{"formula": "MgY3C", "sg": "Pm-3m", "case": "neutral C vacancy, 40-atom cell, from the pure elements", "xc": "OFR2", "remark": "doubtful: it includes the strain energy of another functional's geometry", "formation energy [eV]": 1.24}
{"formula": "(110) HfZn₈ surface", "sg": "I4/mmm, #139", "case": "film 11.7 angstroms in thickness", "xc": "r2SCAN+SOC", "density of electronic states g(E) within roughly 0.2 eV on either side of the Fermi level [states/eV per atom]": 0.372}
{"formula": "RuPt8", "sg": "I4/mmm", "case": "(110) surface, 17.6 Å film", "xc": "vdW-DF-cx", "workfunction [eV]": 5.60}
{"formula": "Mo3S4", "sg": "R-3", "case": "Cl substituting for S (3-fold site), 1 in 16", "xc": "vdW-DF-C09", "remark": "doubtful: it includes the strain energy of another functional's geometry", "substitution energy E_sub [eV]": -0.54}
{"formula": "ordered Hf₀.₈Zr₀.₂Fe", "sg": "P4/mmm, #123", "xc": "PBEsol", "average volume per atom [Å³/atom]": 14.9}
{"formula": "MgScPt₄Si₂", "sg": "Amm2, #38", "xc": "LDA", "density of electronic states g(E) within roughly 0.4 eV on either side of the Fermi level [states/eV per atom]": 0.306}
{"formula": "Cd₄Sn₂SeS₇", "sg": "Pm, #6", "xc": "PET-MAD-S 1.6 (machine-learned potential)", "bulk elastic modulus [GPa]": 30}
{"formula": "Mo₄S₂Se₅Te", "sg": "P3m1, #156", "case": "neutral molybdenum-on-selenium antisite (site 3 of 5), 36-atom supercell, referenced to the pure elements", "xc": "r2SCAN+rVV10", "formation energy [eV]": 4.71}
{"formula": "LaAu₂Ag₂", "sg": "I4/mmm, #139", "xc": "PBEsol", "bulk elastic modulus [GPa]": 100}
{"formula": "(010) TiAl₂ surface", "sg": "Pmmn, #59", "case": "film 7.5 angstroms in thickness", "xc": "LDA", "remark": "doubtful: it includes the strain energy of another functional's geometry", "surface formation energy [J m⁻²]": 1.73}
{"formula": "Pb₇Se₃Te₄", "sg": "P1, #1", "xc": "HSE06", "a-axis length [Å]": 4.497, "b [Å]": 4.497, "unit-cell edge length c [Å]": 25.94}
{"formula": "WMoPtAl₉", "sg": "P312, #149", "case": "neutral missing aluminum atom (site 2 of 4), supercell size: 36 atoms", "xc": "optPBE-vdW", "density of electronic states g(E) within roughly 0.4 eV on either side of the Fermi level [states/eV per atom]": 0.483}